Calculated properties

formula & symmetry & case & theory & remark & result \\
\hline
bixbyite indium oxide & - & Fe(i) center, lowest-energy structure on the migration pathway & PBEsol & the supercell may bias an open shell's anisotropy; not checked against measurements & lowest eigenvalue of the elastic dipole tensor in charge state +3, with the Fermi level at the VBM (positive for lattice expansion) 8.9 eV; median eigenvalue of Pij for q = +3 and EF = Ev (positive = lattice expansion) 10.9 eV; largest principal value of the elastic dipole tensor in charge state +3 with the Fermi level at the VBM (positive for lattice expansion) 16.8 eV \\
SiH3(NMe2) adsorbed on bare amorphous InGaZnO4 & - & 0.86 intact molecules per nm² & rev-vdW-DF2//r²SCAN+rVV10 & not checked against measurements; one small patch, and a learned potential made the glass; at best metastable, as a reacted form is lower in r2SCAN+rVV10 & Ead (negative values indicate attraction to the surface) -1.85 eV \\
initially bare InP(110), after adsorbing 2.7 Cl per nm² & - & reaction 1/2 Cl2(g) → Cl(surface), 1.47 nm² cell & RPBE//r²SCAN+rVV10 & r2SCAN+rVV10 missed its lab check on metals; a rebuilt layer, which a real surface needn't reach & mean ΔE_rxn from zero up to this coverage -1.45 eV; average ΔE of reaction over the coverage range from 1.4 per nm² to the present coverage -1.59 eV \\
platinum silicide & Pnma & O atoms dispersed at random in the lattice interstices, 3.0 defects per 100 lattice sites & PBEsol & the perfect host distorts too; many defects may have changed form on relaxing & smallest nearest-neighbour separation between oxygen atoms 2.68 Å; minimum O–Pt nearest-neighbor distance 2.11 Å; minimum O–Si nearest-neighbor distance 1.66 Å; smallest nearest-neighbour separation between platinum atoms 2.63 Å; minimum Pt–Si nearest-neighbor distance 2.29 Å; smallest nearest-neighbour separation between silicon atoms 2.59 Å \\
gas-phase dissociation GeCl3(StBu) → GeCl3 + StBu & - & - & B2GP-PLYP-D3(BJ)//ωB97X-D3(BJ) & not checked against measurements & bond dissociation energy at 0 K 3.14 eV \\
low-cristobalite SiO2(101) (single-silanol coverage: 4.9 nm⁻²) & - & band of the Si-O stretch of OH bonded to Si (mixed with the bend of OH bonded to Si; one mode per cell) at the reacting site after the step O-HfCl3* + H2O → O-HfCl2(OH)* + HCl (earlier: HfCl4 binds at O-H and loses Cl as HCl), supercell cross-section 1.6 nm² & r²SCAN+rVV10 & the product may have lower forms & average length of the bonds undergoing the stretching vibration 1.614 Å; Cartesian interatomic force constant along the bond 28.0 eV/Å²; participation of the named motion in the band 43 % \\
the gas-phase reaction Mo(N(CH3)2)4 + SiH3NHSiH3 → Mo(N(SiH3)2)(N(CH3)2)3 + HN(CH3)2 & - & second reactant: a molecular model of an imide bridge; surface modeled: silicon nitride & PW6B95-D3(BJ)//ωB97X-D3(BJ) & not checked against measurements & 298 K activation enthalpy for the singlet channel measured from the separated-reactant asymptote 31.3 kJ/mol \\
dissociation of adsorbed CO2 into adsorbed CO and O on Ir(211) & - & - & r²SCAN+rVV10//rev-vdW-DF2 & the same calculation in rev-vdW-DF2 missed its lab check & activation energy from the adsorbed reactant 0.41 eV; apparent activation energy relative to the gas-phase reactant -0.38 eV \\
chlorine-terminated Si(001)-2×1 surface & - & neutral P atom on Si's site, periodic surface cell, 2.36 nm² & RPBE//r²SCAN+rVV10 & r2SCAN+rVV10 missed its lab check & E_seg, 9th → 1st (outermost) layer (negative if favorable) 0.85 eV; ΔE_seg (L9 → L2), <0 favourable -0.01 eV; segregation energy from the ninth to the third atomic layer (between the dimer rows), negative if favourable 0.20 eV; layer-9-to-layer-3 segregation energy, beneath-dimer-row position, negative values favour segregation -0.04 eV; ΔE_seg (L9 → L4, trough site between dimer rows), <0 favourable 0.11 eV; energy of the atom in the fourth layer under a dimer row relative to the ninth layer -0.09 eV \\
O vacancy in amorphous Ga–Zn–O with a cation ratio Ga:Zn of 2:1 & - & N = 168 atoms, sample 1 & r2SCAN & a learned potential made the glass; not checked against measurements & Em (long-range, from the deepest site), q = +2 1.94 eV \\
amorphous Al2O3 layer between (001)-oriented TiN electrodes with an additional 5.2 oxygen atoms per square nanometre & - & interstitial O (2.1 Å into the amorphous Al2O3 from the electrode's outer plane; nearest its centre are O at 0.0 Å, Al at 1.9 Å and Ti at 1.9 Å) in a stack & PBEsol on r²SCAN geometries & atoms' shifts narrowly missed their lab check; one small model of the interface; the stack has a lower, rebuilt form; includes a wider rearrangement of the stack; atoms move off their sites & defect-induced initial-state ΔEB(Al 2p) for one atom at a distance of 3.2 Å from the defect center 0.16 eV; defect-induced initial-state ΔEB(N 1s) for one atom at a distance of 3.2 Å from the defect center -0.09 eV; defect-induced initial-state ΔEB(O 1s) for one atom at a distance of 3.3 Å from the defect center 0.15 eV \\
amorphous oxide with a metal composition of In:Ga:Zn = 1:1:4 & - & O atom (bonded to 1 In and 3 Zn at 2.00 to 2.19 Å), non-defective cell, melt-quench realization 2 & LAK on r²SCAN geometries & such values missed their lab check; a learned potential made the glass & NQCC C_Q for ¹⁷O 2.06 MHz \\
amorphous HfO2 with 6.7 OH per nm² & - & reaction O-H* + HfCp(NMe2)3 → O-Hf(C5H5)(NMe2)2* + HNMe2 (HfCp(NMe2)3 = (cyclopentadienyl)tris(dimethylamido)hafnium) at a full inhibitor layer of pyrrole (bound by pyrrole + OH* → C4H4N* + H2O; 3.3 per nm²), 1.19 nm² cell & HSE06-D3(BJ)//r²SCAN+rVV10 & not checked against measurements; a surface atom is drawn up, over an unknown barrier; one patch of a glass that a learned potential made; other bonds change too & ΔEr for forming the adsorbed products from the non-interacting reactants -0.28 eV; ΔE, separated reactants → separated products -0.34 eV \\
bare (110) face of tungsten & - & dicarbonyl(cyclopentadienyl)(ethyl)ruthenium adsorbed, simulation cell cross-section 1.13 nm² & transition-state theory on r²SCAN+rVV10 & - & Arrhenius activation energy of molecular desorption at 250 °C 4.55 eV; log10 of the prefactor of molecular desorption in s⁻¹ at 250 °C 20.9; log10 of the rate coefficient for molecular desorption in s⁻¹ at 150 °C -33.3; log10 of the rate coefficient for molecular desorption in s⁻¹ at 250 °C -22.9; log10 of the rate coefficient for molecular desorption in s⁻¹ at 350 °C -15.9; log10 of the rate coefficient for molecular desorption in s⁻¹ at 450 °C -10.9 \\
alumina & - & Al knock-on, corundum structure, PKA coordinated by 6 O, 190-atom supercell at 0 K, recoil direction about 3° off one of its bonds, toward that neighbor, 3° from the direction to a bonded neighbor, 115° from the c axis, impact parameter 0.1 Å with the O atom 1.9 Å ahead, single trajectory, PKA energy 39.1 eV & r²SCAN molecular dynamics & - & excess potential energy over the defect-free crystal at t = 35.59 fs 27.45 eV; excess potential energy over the defect-free crystal at t = 55.88 fs 27.63 eV; excess potential energy over the defect-free crystal at t = 82.46 fs 22.93 eV; excess potential energy over the defect-free crystal at t = 123.1 fs 23.37 eV; excess potential energy over the defect-free crystal at t = 182.82 fs 20.73 eV \\
gas-phase reaction Si(vinyl)(NMe2)3 → Si(NMe2)3 + vinyl & - & - & PBE0-D3(BJ) & - & d(Si-C) to the leaving ligand in the reactant 1.865 Å; Wiberg-Mayer bond order to the leaving group (total) 0.81; relaxed force constant of the dissociating bond 292 N/m; QTAIM charge of the leaving ligand in the reactant -0.74 e; electronic bond dissociation energy without fragment relaxation 446 kJ/mol \\